Computed values

With DD-RSH-CAM, we obtain for a S_O center in ordered PbZr0.5Ti0.5O3 in R3m (Wyckoff 9b, coordination shell 1 × Ti and 1 × Zr, mean distance 2.05 Å) a minimum S–O interatomic distance in charge state +6 of 1.49 Å, a magnitude of the S displacement from its lattice site for defect charge +6 of 2.11 Å, a minimum S–Ti interatomic distance in charge state 0 of 2.32 Å and a magnitude of the S displacement from its lattice site for defect charge 0 of 0.19 Å.
Calculations on S on O's site in monoclinic HfO2 in P21/c (on the 4e site with 3 Hf + 1 O neighbours at a mean 2.19 Å) with HSE yield a minimum S–O interatomic distance in charge state +6 of 1.51 Å, a magnitude of the S displacement from its lattice site for defect charge +6 of 1.34 Å, a minimum S–O interatomic distance in charge state +4 of 1.62 Å, a magnitude of the S displacement from its lattice site for defect charge +4 of 1.94 Å, a minimum S–O interatomic distance in charge state +2 of 1.71 Å and a magnitude of the S displacement from its lattice site for defect charge +2 of 1.36 Å.
With DD-RSH-CAM, we obtain for a S_O center in quartz-type GeO2 (remark: this charge state isn't settled) a minimum S–O interatomic distance in charge state +4 of 1.63 Å, a magnitude of the S displacement from its lattice site for defect charge +4 of 2.16 Å, a minimum S–O interatomic distance in charge state +3 of 1.52 Å, a magnitude of the S displacement from its lattice site for defect charge +3 of 1.19 Å, a minimum S–Ge interatomic distance in charge state +1 of 2.25 Å and a magnitude of the S displacement from its lattice site for defect charge +1 of 0.59 Å.
With DD-RSH-CAM, we obtain for S on O's site in wurtzite ZnO in P63mc (remark: this charge state isn't settled) a minimum S–O interatomic distance in charge state +2 of 1.68 Å, a magnitude of the S displacement from its lattice site for defect charge +2 of 0.48 Å, a minimum S–Zn interatomic distance in charge state 0 of 2.24 Å and a magnitude of the S displacement from its lattice site for defect charge 0 of 0.04 Å.
With DD-RSH-CAM, we obtain for S on O's site in wurtzite BeO in P63mc a minimum S–O interatomic distance in charge state +4 of 1.63 Å, a magnitude of the S displacement from its lattice site for defect charge +4 of 0.76 Å, a minimum S–O interatomic distance in charge state +2 of 1.71 Å, a magnitude of the S displacement from its lattice site for defect charge +2 of 0.32 Å, a minimum S–Be interatomic distance in charge state 0 of 1.92 Å and a magnitude of the S displacement from its lattice site for defect charge 0 of 0.02 Å.
With DD-RSH-CAM, we obtain for a S_O center in monoclinic ZrO2 in P2_1/c (4e site, 3 Zr + 1 O neighbors, mean distance 2.21 Å) a minimum S–O interatomic distance in charge state +6 of 1.49 Å, a magnitude of the S displacement from its lattice site for defect charge +6 of 1.30 Å, a minimum S–O interatomic distance in charge state +4 of 1.55 Å, a magnitude of the S displacement from its lattice site for defect charge +4 of 0.98 Å, a minimum S–O interatomic distance in charge state +2 of 1.66 Å and a magnitude of the S displacement from its lattice site for defect charge +2 of 1.42 Å.
With HSE, we obtain for a S_O center in zircon-type HfSiO4 a minimum S–O interatomic distance in charge state +4 of 1.61 Å, a magnitude of the S displacement from its lattice site for defect charge +4 of 1.06 Å, a minimum S–O interatomic distance in charge state +2 of 1.67 Å, a magnitude of the S displacement from its lattice site for defect charge +2 of 0.78 Å, a minimum S–Si interatomic distance in charge state 0 of 1.98 Å and a magnitude of the S displacement from its lattice site for defect charge 0 of 0.10 Å.